Computed values

PBE predicts that Pt4NaKSe3S3 (#8) (ε_biax = +1.6% in the (001) plane) has a volume of 25 Å³ per atom.